DFT results

2H-AuAlO2 [P63/mmc]
functional: r2SCAN meta-GGA
bulk over shear modulus: 2.51
longitudinal sound speed: 5.59 km/s
transverse sound speed: 2.85 km/s
mean sound speed: 3.19 km/s
Debye temperature: 426 K
minimum lattice thermal conductivity: 1.3 W/(m K)

Au3GaSn [P2_1/m]
functional: r2SCAN meta-GGA
absorption of a small sphere in water (400 to 700 nm): 15 μm²/μm³
absorption of a small sphere in water (700 to 1350 nm): 3.1 μm²/μm³

Tl2Zn3RhF12 [C2/m]
functional: r2SCAN meta-GGA
effective density of valence states at 300 K: 1.5e+20 per cm³
distance to the next valence band of its spin: 0.26 eV
distance to the valence top of the other spin: 0.01 eV

SrRuSn4 [I4/mcm]
functional: r2SCAN meta-GGA
mean Bader charge (Sr): 1.38 e
mean Bader charge (Ru): -0.86 e
mean Bader charge (Sn): -0.13 e